DFT results

PET-OMat-S (machine-learned potential) run on Y2OsNiSi4 [Pm] finished: atomic volume = 17.3 Å3/atom
BEEF-vdW run on A15 IrNb3, Ta-on-Nb substitution (Ta_Nb), 1 of 24 replaced (remark: doubtful: it includes the strain energy of another functional's geometry) finished: substitutional energy = -0.07 eV
HSE run on InAl5P4Sb2 [P1], As substituting for P (site 2 of 4), 1 in 12 (remark: doubtful: it includes the strain energy of another functional's geometry) finished: substitutional energy = 0.04 eV
GGA-PBEsol run on MoNbS4, Al-on-Mo substitution (Al_Mo) in a sheet, in-plane strain εxx = εyy = +4%, 25% Al finished: vertical height h between the lowest and highest atoms = 3.064 Å, average of the 6 shortest interatomic distances from the doping site = 2.516 Å, relative change in area per atom = 0.000 %
LDA run on AlBInSb3 [No. 44], neutral vacant In site (Va_In), 30-atom host supercell, chemical potentials taken from the elemental phases (remark: doubtful: it includes the strain energy of another functional's geometry) finished: energy of formation = 0.94 eV
HSE run on LiZnPO4 [I-4], (100) surface, 7.1 Å film finished: specific surface energy = 0.66 J/m²
GGA-PBEsol run on Ba2AgGa4Ge3 [P-4m2], neutral Ba vacancy, 30-atom cell, from the pure elements finished: energy of formation = 2.93 eV
OFR2 run on YAu4Zn3 [R-3m], Zr substituting for Y, 1 in 4 (remark: doubtful: it includes the strain energy of another functional's geometry) finished: substitutional energy = 1.05 eV